alpha-gallium nitride, Ca on the Ga site complexed with Fe on the Ga site, charge +1, spin 5/2, about Cs symmetry, nucleus: Ga with 4 N at 1.91 to 1.96 Å, 3.23 Å from the atom with the most spin, mean of 2 alike; r2SCAN on HSE06 geometries (remark: the ground state is unsure); C_Q(⁶⁹Ga) -15.1 MHz; Voronoi spin population of the atom 0.019 electrons